DFT results

At the SevenNet-l3i5 (machine-learned potential) level, LaSc4 (space group I4/mmm) (+2.4% uniaxial strain along [001]) shows a strain energy Es of 2.232 meV/atom and a uniaxial stress σ (positive in tension) of 1.162 GPa.
According to HSE, TiAg (space group Pmma) (+2.4% biaxial strain in the (010) plane) (remark: doubtful) has a strain energy Es of 11.84 meV/atom.
According to GGA-PBEsol, ilmenite-type CaSnO3 (uniaxial strain ∥ [11-20]: -3%, transverse dimensions constant) has a strain energy Es of 9.219 meV/atom and a uniaxial stress σ (positive in tension) of -7.460 GPa.
According to TPSS, Si (space group Ia-3, No. 206) (uniaxial strain ∥ [001]: +3%, transverse dimensions constant) has a strain energy Es of 9.220 meV/atom and a uniaxial stress σ (positive in tension) of 5.347 GPa.
At the MACE-MPA-0+D3(BJ) (machine-learned potential) level, trigonal Se (space group P3121) (+0.8% biaxial strain in the (11-20) plane) shows a strain energy Es of 0.410 meV/atom and a mean in-plane stress (negative in compression) of 0.284 GPa.
According to GAM, PbSnSSe (space group P2/m, No. 10) (uniaxial strain ∥ [100]: -1.5%, transverse dimensions constant) has a strain energy Es of 1.683 meV/atom and a uniaxial stress σ (positive in tension) of -1.162 GPa.
At the MEAM (force field) level, δ-Al3Ni2 (uniaxial strain ∥ [11-20]: -3%, transverse dimensions constant) shows a strain energy Es of 8.365 meV/atom and a uniaxial stress σ (positive in tension) of -6.591 GPa.
According to DFT-LDA, marcasite-type RuN2 (+4.5% strain applied along the [001] axis) has a strain energy Es of 20.31 meV/atom and a uniaxial stress σ (positive in tension) of 17.02 GPa.